Calculated properties

Ru2VIn [Fm-3m, #225] by r2SCAN+rVV10 -> average volume per atom 15 Å^3/atom
CoIr2SeS3 [R-3m, #166] by r2SCAN+rVV10 -> bulk modulus B 110 GPa
Y6Al2N [Fm-3m, #225] by linear response in PBEsol -> electron-phonon coupling constant λ 0.39
As2Se2S [R-3m, #166] by QSGW with the vertex -> fundamental gap from vertex-corrected quasiparticle self-consistent GW 0.85 eV, minimum vertical gap E_g,dir at the vertex-corrected QSGW level 0.85 eV [observed: As2Se2S (amorphous): optical gap 1.62 eV (298 K, photon energy where absorption coefficient is about 8 cm-1, optical transmission)]
Sr3Nb3Mo4S14F3 [P-6, #174] by hybrid DFT (HSE06) -> calculated electronic band gap 1.6 eV
Cs2NaV3O9 [P-6c2, #188], temperature: 300 by Boltzmann equation in PET-MAD, on a structure that the potential relaxed and DFT didn't -> mean ratio of phonon linewidth to phonon frequency at room temperature from the Boltzmann equation with MLIP force constants 19.50 %
Li3Lu6Ag3Mg20S32 [R32] by DFT (r2SCAN) -> average volume per atom 18 Å^3/atom
SrMg2Sb2 [P-3m1, #164] by Meep, on r2SCAN with the gap of HSE06 -> WGP extinction ratio at 365 nm 46.6 dB, transmission of the wire grid at 365 nm 58 %
Li3Ag4Fe2Cr3O16 [Cm, #8] by r2SCAN+U -> formation enthalpy -1.4 eV per atom
TaNbNi6 [P4/mmm], (111) surface, no spin by DFT (r2SCAN) -> γ_surf 2.8 J/m²
TlSb2O6 [P-31m], (0001) surface by r2SCAN+rVV10 -> γ_surf 0.1 J/m²
LiGaSn2N4 [I-42m, #121], (111) surface by DFT (r2SCAN) (remark: may be polar) -> γ_surf 2.0 J/m²
Pd3Te4 [R-3m, #166], (0001) surface by r2SCAN+rVV10 -> γ_surf 0.4 J/m²
Cs2Tl2PdSn2Te9 [Fmmm] by hybrid DFT (HSE06) -> calculated direct band gap 0.89 eV, calculated band gap in the presence of spin-orbit coupling 0.52 eV
tetragonal AgInSe2, bands: hse06, direction: fastest, kelvin: 300, field: 20, length: 50, screening: 0.05 by ensemble Monte Carlo (on r2SCAN's valleys corrected by HSE06, with an input set by hand) (remark: with an input chosen by hand) -> electron v_d,max 2.02 10⁷ cm/s, field required for 90% of maximum electron velocity 14 kV/cm, electron drift velocity v_d at E = 20 kV/cm 2.02 10⁷ cm/s, average carrier energy for electrons under a 20 kV/cm applied field 0.433 eV, mean electron velocity over the first 50 nm of travel (E = 20 kV/cm) 1.59 10⁷ cm/s, Monte Carlo electron mobility along the field 1600 cm²/(V s)
ThOs2P2 [P3221] by DFT (r2SCAN) -> average volume per atom 18 Å^3/atom